Simulation summary

When a Ti<sub>Zr</sub>-C<sub>O</sub> pair in monoclinic ZrO<sub>2</sub> (charge +1, spin 1/2, on the O site with 3 Zr at a mean 2.09 Å, about C1 symmetry, nucleus: Zr with 6 O at 2.04 to 2.28 Å and 1 C at 2.39 Å, 2.39 Å from the atom with the most spin) is calculated with hybrid DFT (HSE06) (remark: not checked against measurements; this charge is never the stable one; the sign means little, as η is near 1), the e²qQ/h (⁹¹Zr) is -25.0 MHz and the electric field gradient asymmetry parameter is 0.98.